With HSE06, we obtain for a nitrogen-on-oxygen substitution adjacent to a lanthanum-on-zirconium substitution in zircon (ZrSiO<sub>4</sub>) (defect charge +1, electron spin 1/2, point symmetry ~C1) (remark: a lower, rearranged state exists) a net unpaired spin on all lanthanum atoms combined of 0.02 electrons, a net unpaired spin on all nitrogen atoms combined of 0.67 electrons, a net unpaired spin on all oxygen atoms combined of 0.30 electrons, a net unpaired spin on all silicon atoms combined of 0.01 electrons and a net unpaired spin on all zirconium atoms combined of 0.01 electrons.
With HSE06, we obtain for a nitrogen-on-oxygen substitution adjacent to a nitrogen-on-oxygen substitution in hexagonal La<sub>2</sub>O<sub>3</sub> (P-3m1) (q = -1, S = 1/2, at the O site with 6 La neighbors (avg. 2.73 Å) and the O site with 4 La neighbors (avg. 2.39 Å), approximately Cs symmetry) (remark: this charge is never the stable one) a net unpaired spin on all lanthanum atoms combined of 0.04 electrons, a net unpaired spin on all nitrogen atoms combined of 0.92 electrons and a net unpaired spin on all oxygen atoms combined of 0.05 electrons.